{"formula": "bare Mo(110)", "case": "surface Mo atom (bonded to 10 Mo, and to O of the adsorbate; level with the adsorbate-free surface's top heavy atom; one of 2 alike) beside reacted SO2 (split into 2 × O (on Mo) and S (on Mo)), coverage 0.89 per nm²", "xc": "PBEsol ΔSCF on r²SCAN+rVV10 geometries", "remark": "other products may be lower", "Mo 3d5/2 binding energy (referenced to the Fermi level, calibrated to one measured line) [eV]": 227.84, "ΔBE(Mo 3d5/2) vs. the substrate peak [eV]": -0.05}